DFT results

We ran r2SCANh on Sr₁₆Au₂Zr₃Ti₁₁O₄₈ (P1) and found that its mass per unit volume is 5.61 g/cm3.

When MgHf3Zn2Al18 (Pmm2) is calculated with r2SCAN, the mass per unit volume is 4.95 g/cm3, the energy relative to competing phases is 39 meV per atom, the cohesive energy Ec is 3.88 eV atom⁻¹ and the density of states at the Fermi level is 0.30 per eV per atom.

We ran r2SCAN+U on Mo₃₂O₄₇ (C2) and found that its mass per unit volume is 6.63 g/cm3 and its energy relative to competing phases is 26 meV per atom.

We ran HSE06 on Pb₁₅NiS₃₂ (C2) and found that its mass per unit volume is 6.08 g/cm3 and its energy relative to competing phases is 81 meV per atom.